Computed values

At the r2SCAN meta-GGA level, Mg₂MnRh₅B₂ in P4/mbm shows a density of 8.28 g/cm³, an energy above competing phases of -28 meV/atom, a cohesive energy of 5.21 eV/atom and a states at Fermi level of 0.30 per eV per atom.
According to r2SCAN meta-GGA, Cs₃Pt₂Ge₂Br in Cmcm has a net moment of 0.00 μB/atom.
According to r²SCAN+rVV10, AsTeI in P3m1 has a density-of-states mass of the electrons of 1.21 mₑ, an electron mass in the lightest direction of 0.47 mₑ, an electron mass in the heaviest direction of 0.75 mₑ, an electrons' distance to the next band at their edge of 0.36 eV, a density-of-states mass of the holes of 3.14 mₑ and a hole mass in the lightest direction of 0.50 mₑ.
At the r2SCAN meta-GGA level, Ba₃Hf₃O₆(BO₃)₂ in P6̄2m shows a calculated band gap of 4.28 eV.